Simulation summary

tetragonal Ta4N5 in I4/m, no. 87, zirconium incorporated on the tantalum sublattice, rich limits set by the pure elements or spontaneous vacancies, ignoring other compounds
functional: PBEsol on r2SCAN geometries
remark: not checked against measurements
solution energy (Ta-rich, Zr from bulk Zr): -1.09 eV
solution energy (N-rich, Zr from bulk Zr): -3.92 eV

amorphous GaZnO_x (Ga/Zn = 2/1), O atom (bonded to 1 Ga and 3 Zn; 3.09 Å from the defect) at an O vacancy with one H 2.2 Å away (charge -1; as H on metal; the missing O was bonded to 2 Ga and 1 Zn; the metals nearest to the vacant site are Ga at 1.2 Å, Zn at 1.9 Å, Ga at 2.4 Å, Ga at 2.7 Å and Zn at 3.1 Å)
functional: r2SCAN
remark: such values missed their lab check; a learned potential made the glass; metals trap two of the electrons
quadrupole coupling C_Q of ¹⁷O: -1.79 MHz
field-gradient asymmetry η: 0.71

otherwise H-terminated GaN(0001), reaction SiH3* + H* → SiH4(g) (recombinative desorption) at two neighbouring top atoms (Ga-SiH3 and Ga-H), H on three top atoms in four, 1.05 nm² cell
functional: r2SCAN+rVV10
remark: this method missed its lab check on barriers; a higher saddle may lie on the way; the saddle covers only a later part of the step; the saddle covers only part of the step; the surface rearranged as it relaxed
reverse barrier (from the adsorbed products): 0.22 eV

monoclinic zirconium oxide, yttrium incorporated on the zirconium sublattice neighboring hafnium incorporated on the zirconium sublattice, charge +1, spin 1, about C1 symmetry, nucleus: Zr with 7 O at 2.09 to 2.18 Å, 2.18 Å from the atom with the most spin
functional: PBEsol on HSE06 geometries
remark: the sign means little, as η is near 1
quadrupole coupling eQVzz/h of ⁹¹Zr: 20.4 MHz

zinc-blende GaAs in F-43m, As on Ga's site next to C on As's site, charge 0, C3v symmetry, local vibrational mode: the 2nd highest of 2
functional: r2SCAN
isotope shift of the harmonic wavenumber (¹³C in place of ¹²C at the defect's C): -16.2 cm-1

regular Si-Si bond with added O near the interface of SiO2 on Si(001), 0.2 Å into the amorphous SiO2 from interface 2
functional: HSE06
remark: one site in one model
net spin moment (charge state -2): 0.00 μB
length of the O atom's shortest bond, to Si (charge state -2): 1.582 Å
intrinsic atomic orbital (IAO) charge of the O atom (charge state -2): -0.96 e

TiN(001)/monoclinic ZrO2(010)/TiN(001) capacitor with excess oxygen (5.5 atoms/nm²), Ti atom (bonded to 5 N at 1.93 to 2.16 Å and 1 F at 2.45 Å; bonded to the added F; 2.2 Å into the electrode from the electrode's outer plane) at interstitial F (2.4 Å into the electrode from the electrode's outer plane) in a stack
functional: r2SCAN ΔSCF
remark: atoms' shifts narrowly missed their lab check; one small model of the interface; includes a wider rearrangement of the stack; atoms move off their sites
core-level Ti 2p3/2 binding energy (from the Fermi level, calibrated to one measured line): 455.09 eV
core-level Ti 2p binding-energy shift (relative to the mean line inside the electrode without the defect): 0.04 eV

amorphous InZnO_x (In/Zn = 1/1), O atom (of a hydroxyl; neighbours Zn at 1.98 Å (which has 4 O), In at 2.15 Å (5 O), Zn at 2.20 Å (4 O); H at 1.004 Å; 1.0 Å from the defect) at interstitial H (charge +1; as a hydroxyl; nearest metals Zn at 2.5 Å, Zn at 2.5 Å, In at 2.6 Å, Zn at 2.9 Å and Zn at 2.9 Å)
functional: r2SCAN with a full core hole
remark: such values missed their lab check; a learned potential made the glass
shift of the onset of the O K-edge absorption (relative to the same atom without the defect): 2.25 eV
shift of the centroid of the O K-edge absorption (relative to the same atom without the defect): 0.85 eV

atomic H adsorbed on Al-terminated Al3Ti(110) precovered with 12.1 C per nm², 1.4 nm² cell
functional: rev-vdW-DF2
remark: the surface itself rearranges; the layer rearranges into a lower form than its reference; the layer has a lower arrangement that the search missed; the search may have missed a lower arrangement of the layer; may include a further rebuilding of the surface
shortest bond from adsorbate H to surface Al: 1.72 Å

rutile titania in P42/mnm, no. 136, cobalt incorporated on the titanium sublattice
functional: r2SCAN with HSE06 band edges
remark: this method missed its lab check
highest stable charge: 1 e
lowest stable charge: -3 e

amorphous multicomponent oxide with In, Ga and Zn cations in a mole ratio of 1:1:4, O atom (bonded to 1 Ga and 3 Zn at 1.83 to 2.39 Å), defect-free, quenched sample 5
functional: r2SCAN with semicore states
remark: such values missed their lab check; a learned potential made the glass; the sign means little, as η is near 1
quadrupole coupling C_Q of ¹⁷O: -3.58 MHz

Re/Rh(100) (single adatom)
functional: transition-state theory on PBEsol with r2SCAN+rVV10's prefactor
remark: the same calculation in r2SCAN+rVV10 missed its lab check on barriers; the adatom is metastable, as it's lower once it enters or rearranges the surface; the prefactor is assumed, and may be tenfold off
rate per path of exchange with a surface atom (25 °C): 68 s⁻¹
rate per path of exchange with a surface atom (100 °C): 9300 s⁻¹
rate per path of exchange with a surface atom (250 °C): 2.6e+06 s⁻¹
rate per path of exchange with a surface atom (400 °C): 5.8e+07 s⁻¹